amorphous SiO$_{2}$ with a surface Si-CH$_{3}$ density of 4.1 nm⁻², C atom (in a molecule with no bond to the surface; bonded to O and 2 C; one of 2 alike) of intact adsorbed hexafluoroacetylacetone (enol), coverage 0.69 per nm²
functional: r2SCAN+rVV10
remark: one small patch, and a learned potential made the glass; at best metastable, as a reacted form is lower
length of the C–O bond: 1.23 Å
shortest C-C bond distance: 1.43 Å
upper end of the C–C bond-length range: 1.54 Å
height h above the top non-H atom of the adsorbate-free slab: -0.6 Å